Simulation summary

Compound	Case	Theory	Remark	Length of the newly formed F-Ga bond in the product [Å]	Length of the newly formed Ti-O bond in the product [Å]
bare β-Ga2O3(010)	ligand transfer O* + TiF4 → O-TiF3* + F*, which hands F to a top Ga atom (originally bonded to 3 O), 1.37 nm² cell	r²SCAN+rVV10	the surface is metastable, as it has a lower form	1.74	1.80